Calculated properties

| formula | case | method | conduction-band discontinuity ΔEC with respect to GaN (one-shot GW) [eV] | hole barrier height Φh from GaN (G0W0) [eV] | limiting energy barrier from GaN calculated with one-shot GW [eV] |
|---|---|---|---|---|---|
| wurtzite-derived magnesium germanium nitride | (0 1 0) surface plane, against: GaN | band alignment in G0W0 (on r²SCAN's bands) | 1.05 | 0.09 | 0.09 |